Simulation summary

formula & space group & case & method & remark & average DOS within approximately ±0.4 eV of the Fermi level [states/eV per atom] \\
\hline
Fe2Co9Pd & P3m1, trigonal & +1% uniaxial strain along [0001] & DFT-PBEsol & doubtful & 1.075 \\
Al3SbAs2 & P-3m1, trigonal & P-3m1 order with 33% unlike pairs & DFT-PBEsol & - & 0.319 \\
AgCu2GaTe4 & Fmm2, orthorhombic & - & MS-PBEl & - & 0.556 \\
ordered TaWS3.5Te0.5 & P3m1, trigonal & - & OFR2 & - & 0.414 \\